{"compound": "bare W(110)", "system": "surface W atom (bonded to 10 W, and to Xe of the adsorbate; level with the adsorbate-free surface's top heavy atom) beside reacted XeF2 (split into Xe (on W) and 2 × F (on W)), coverage 0.88 per nm²", "method": "r²SCAN on r²SCAN+rVV10 geometries", "remark": "other products may be lower", "Bader charge of W (ground state) [e]": 0.00, "Bader charge of W (with the core hole, counting its charge) [e]": -0.56}